DFT results

When the (100) facet of BaZnO2 [#33] (6.3 Å film) is calculated with HISS, the EA is 0.8 eV.
When the (100) facet of InGa3Al2N6 [#5] (4.8 Å film) is calculated with HISS+SOC, the EA is 3.7 eV.
We ran HSE on the (100) facet of Mg4NiO5 [#12] (8.6 Å film) and found that its EA is 3.7 eV.
When the (010) facet of YHOSe [#11] (11.8 Å film) is calculated with DFT-LDA, the EA is 2.8 eV.
We ran TASK on the (001) facet of ordered Hf0.5Ti0.5SiO4 [#71] (9.6 Å film) and found that its EA is 5.3 eV.
When a (010) film of Li2TlCl3 (about 8 Å thick (on the ordered crystal's own axes), with Rb for the outermost Tl) is calculated with HISS+SOC, the EA is 1.6 eV.
We ran r²SCAN on the (100) surface of Ag2ZnSiO4 [I-4] (12.4 Å film) and found that its EA is 5.5 eV.
When the (100) facet of Mg2ZnSSe2 [#36] (18.5 Å film) is calculated with DFT-LDA, the EA is 3.8 eV.
We ran GGA-PBEsol on the (100) facet of ordered CdSe0.8Te0.2 [#82] (14.6 Å film) and found that its EA is 4.8 eV.
When the (001) surface of Ca2MgO3 [Immm] (19.5 Å film) is calculated with HSEsol, the EA is 0.9 eV.
We ran HSE on the (100) facet of Li2PbGeSe4 [#121] (10.3 Å film) and found that its EA is 4.1 eV.
When the (100) facet of NbVO5 [#129] (10.2 Å film) is calculated with GGA-PBEsol, the EA is 5.6 eV.
We ran optPBE-vdW on the (010) facet of MgCd2S3 [#36] (7.1 Å film) and found that its EA is 4.2 eV.
We ran r²SCAN on the (100) facet of AgHg2AlSe4 [#121] (9.0 Å film) and found that its EA is 4.6 eV.
We ran DFT-LDA on the (100) facet of ordered In0.8Ga0.2N [#44] (5.2 Å film) and found that its EA is 4.9 eV.
When a sheet of VTe2H [R3m] (1 layer) is calculated with HSE06+D3, the EA is 3.7 eV.
When the (10-10) facet of CsMnBr3 [#194] (19.6 Å film) is calculated with r²SCAN+rVV10 (remark: not the ground state), the EA is 2.7 eV.
When the (001) facet of LiGaSi2O6 clinopyroxene [#15] (9.9 Å film) is calculated with HSE, the EA is 3.4 eV.
When the (100) surface of BaAl2Te4 [P4/nbm] (16.9 Å film) is calculated with r²SCAN, the EA is 3.6 eV.
We ran HISS on the (001) facet of CaV2O6 [#15] (11.1 Å film) and found that its EA is 3.7 eV.
We ran HSE on the (010) facet of AgZnGaSe3 [#8] (6.0 Å film) and found that its EA is 3.7 eV.
When the (11-20) facet of alpha-Zr2N2S (5.4 Å film) is calculated with GGA-PBEsol, the EA is 3.3 eV.
We ran GGA-PBEsol on the (11-20) facet of RbCoBiCl6 [#149] (10.0 Å film) and found that its EA is 5.3 eV.
When the (001) facet of LuBiO4 [#13] (8.1 Å film) is calculated with GGA-PBEsol, the EA is 6.4 eV.
We ran r²SCAN+rVV10 on a sheet of PbGe2Br6 [C2/m] (2 layers) and found that its EA is 4.2 eV.
We ran GGA-PBEsol on the (001) facet of SrAg2GeS4 [#23] (3.8 Å film) and found that its EA is 3.7 eV.
We ran TASK on the (001) facet of BaCdS2 [#62] (20.7 Å film) and found that its EA is 3.4 eV.
When the (10-11) facet of ZnBi2O6 [#162] (9.7 Å film) is calculated with PBEsol+U, the EA is 7.0 eV.
We ran HISS on the (010) surface of Al2AsSb [Pmc21] (21.7 Å film) and found that its EA is 3.9 eV.
When the (100) facet of CsLi2Sb [#59] (19.1 Å film) is calculated with DFT-LDA, the EA is 2.3 eV.
When the (100) facet of FeAsO4 [#31] (11.6 Å film) is calculated with r²SCAN (remark: not the ground state), the EA is 6.6 eV.
We ran DFT-LDA on the (100) facet of RuPS [#14] (16.0 Å film) and found that its EA is 4.9 eV.